DFT results

compound & symmetry & theory & formation energy [eV atom⁻¹] \\
\hline
MoMgSrCdO6 & F-43m & r²SCAN+D3(BJ) & -2.36 \\